Calculated properties

Ba4ZrN4 in P-1, temperature: 300, mass of: N, mass: 127.6; Boltzmann equation in r2SCAN, with N's mass set to 127.6; relative coherence contribution to the lattice thermal conductivity at 300 K (BTE, r2SCAN, one element's mass changed) 51.99 %; four-phonon scattering fraction for heat-carrying modes at 300 K from the Boltzmann transport equation with r2SCAN and an altered atomic mass for one element 21.5 %; phonon MFP at 50% κ_L accumulation at 300 K from the r2SCAN BTE with the atomic mass of one element modified 1.8 nm; a-axis lattice thermal conductivity κ_lat at 300 K with mass substitution on one element (r2SCAN, phonon BTE) 0.63 W/m-K; phonon thermal conductivity along the b axis at T = 300 K from r²SCAN Boltzmann transport calculations with the mass of one atomic species modified 0.55 W/m-K; phonon thermal conductivity in the c direction at 300 K from the BTE with r2SCAN force constants and one element assigned a different mass 0.61 W/m-K
Lu2Sn2O7 in Fd-3m, temperature: 300, grain: 20, mass of: Lu, mass: 138.9; Boltzmann equation in r2SCAN, with Lu's mass set to 138.9; relative coherence contribution to the lattice thermal conductivity at 300 K (BTE, r2SCAN, one element's mass changed) 26.48 %; four-phonon scattering fraction for heat-carrying modes at 300 K from the Boltzmann transport equation with r2SCAN and an altered atomic mass for one element 13.5 %; phonon MFP at 50% κ_L accumulation at 300 K from the r2SCAN BTE with the atomic mass of one element modified 14.4 nm; a-axis lattice thermal conductivity κ_lat at 300 K with mass substitution on one element (r2SCAN, phonon BTE) 2.27 W/m-K; phonon thermal conductivity along the b axis at T = 300 K from r²SCAN Boltzmann transport calculations with the mass of one atomic species modified 2.27 W/m-K; phonon thermal conductivity in the c direction at 300 K from the BTE with r2SCAN force constants and one element assigned a different mass 2.27 W/m-K
MgHgSn2P4 in No. 82, temperature: 300, mass of: Hg, mass: 24.3; Boltzmann equation in r2SCAN+rVV10, with Hg's mass set to 24.3; relative coherence contribution to the lattice thermal conductivity at 300 K (BTE, r2SCAN, one element's mass changed) 1.06 %; four-phonon scattering fraction for heat-carrying modes at 300 K from the Boltzmann transport equation with r2SCAN and an altered atomic mass for one element 16.4 %; phonon MFP at 50% κ_L accumulation at 300 K from the r2SCAN BTE with the atomic mass of one element modified 194.0 nm; a-axis lattice thermal conductivity κ_lat at 300 K with mass substitution on one element (r2SCAN, phonon BTE) 11.10 W/m-K; phonon thermal conductivity along the b axis at T = 300 K from r²SCAN Boltzmann transport calculations with the mass of one atomic species modified 11.10 W/m-K; phonon thermal conductivity in the c direction at 300 K from the BTE with r2SCAN force constants and one element assigned a different mass 11.33 W/m-K
sulvanite (Cu3VS4), temperature: 300, grain: 50, mass of: S, mass: 79.0; Boltzmann equation in r2SCAN+rVV10, with S's mass set to 79; relative coherence contribution to the lattice thermal conductivity at 300 K (BTE, r2SCAN, one element's mass changed) 1.07 %; four-phonon scattering fraction for heat-carrying modes at 300 K from the Boltzmann transport equation with r2SCAN and an altered atomic mass for one element 11.4 %; phonon MFP at 50% κ_L accumulation at 300 K from the r2SCAN BTE with the atomic mass of one element modified 104.6 nm; a-axis lattice thermal conductivity κ_lat at 300 K with mass substitution on one element (r2SCAN, phonon BTE) 8.23 W/m-K; phonon thermal conductivity along the b axis at T = 300 K from r²SCAN Boltzmann transport calculations with the mass of one atomic species modified 8.23 W/m-K; phonon thermal conductivity in the c direction at 300 K from the BTE with r2SCAN force constants and one element assigned a different mass 8.23 W/m-K
orthorhombic ZnSiN2 in Pna21, temperature: 300, grain: 20, mass of: Zn, mass: 28.1; Boltzmann equation in r2SCAN, with Zn's mass set to 28.1; relative coherence contribution to the lattice thermal conductivity at 300 K (BTE, r2SCAN, one element's mass changed) 0.41 %; four-phonon scattering fraction for heat-carrying modes at 300 K from the Boltzmann transport equation with r2SCAN and an altered atomic mass for one element 2.6 %; phonon MFP at 50% κ_L accumulation at 300 K from the r2SCAN BTE with the atomic mass of one element modified 410.1 nm; a-axis lattice thermal conductivity κ_lat at 300 K with mass substitution on one element (r2SCAN, phonon BTE) 68.17 W/m-K; phonon thermal conductivity along the b axis at T = 300 K from r²SCAN Boltzmann transport calculations with the mass of one atomic species modified 72.48 W/m-K; phonon thermal conductivity in the c direction at 300 K from the BTE with r2SCAN force constants and one element assigned a different mass 79.38 W/m-K
Co2Al4O9 in No. 165, temperature: 300, mass of: Co, mass: 69.7; Boltzmann equation in r2SCAN, with Co's mass set to 69.7; relative coherence contribution to the lattice thermal conductivity at 300 K (BTE, r2SCAN, one element's mass changed) 2.00 %; four-phonon scattering fraction for heat-carrying modes at 300 K from the Boltzmann transport equation with r2SCAN and an altered atomic mass for one element 2.0 %; phonon MFP at 50% κ_L accumulation at 300 K from the r2SCAN BTE with the atomic mass of one element modified 103.5 nm; a-axis lattice thermal conductivity κ_lat at 300 K with mass substitution on one element (r2SCAN, phonon BTE) 32.16 W/m-K; phonon thermal conductivity along the b axis at T = 300 K from r²SCAN Boltzmann transport calculations with the mass of one atomic species modified 32.16 W/m-K; phonon thermal conductivity in the c direction at 300 K from the BTE with r2SCAN force constants and one element assigned a different mass 31.92 W/m-K
PtSiS in No. 160, temperature: 300, mass of: Pt, mass: 60.0; Boltzmann equation in r2SCAN+D4, with Pt's mass set to 60; relative coherence contribution to the lattice thermal conductivity at 300 K (BTE, r2SCAN, one element's mass changed) 0.15 %; four-phonon scattering fraction for heat-carrying modes at 300 K from the Boltzmann transport equation with r2SCAN and an altered atomic mass for one element 3.8 %; phonon MFP at 50% κ_L accumulation at 300 K from the r2SCAN BTE with the atomic mass of one element modified 109.4 nm; a-axis lattice thermal conductivity κ_lat at 300 K with mass substitution on one element (r2SCAN, phonon BTE) 67.31 W/m-K; phonon thermal conductivity along the b axis at T = 300 K from r²SCAN Boltzmann transport calculations with the mass of one atomic species modified 67.31 W/m-K; phonon thermal conductivity in the c direction at 300 K from the BTE with r2SCAN force constants and one element assigned a different mass 47.91 W/m-K
ZnAl2SnP4 in No. 82, temperature: 300, mass of: Al, mass: 69.7; Boltzmann equation in r2SCAN+rVV10, with Al's mass set to 69.7; relative coherence contribution to the lattice thermal conductivity at 300 K (BTE, r2SCAN, one element's mass changed) 0.16 %; four-phonon scattering fraction for heat-carrying modes at 300 K from the Boltzmann transport equation with r2SCAN and an altered atomic mass for one element 11.4 %; phonon MFP at 50% κ_L accumulation at 300 K from the r2SCAN BTE with the atomic mass of one element modified 496.3 nm; a-axis lattice thermal conductivity κ_lat at 300 K with mass substitution on one element (r2SCAN, phonon BTE) 44.83 W/m-K; phonon thermal conductivity along the b axis at T = 300 K from r²SCAN Boltzmann transport calculations with the mass of one atomic species modified 44.83 W/m-K; phonon thermal conductivity in the c direction at 300 K from the BTE with r2SCAN force constants and one element assigned a different mass 42.61 W/m-K